Computed values

1. NaCaLaBr6 (No. 143), (11-20) in-plane biaxial strain of -2.25%, no out-of-plane cell relaxation: mBEEF calculated smallest valence-to-conduction band gap at the same k-point 3.517 eV